| Crystal | Symmetry | Method | Largest spin moment on one atom [μB] |
|---|---|---|---|
| As2BaFeHg | F222 | GGA-PBEsol | 2.813 |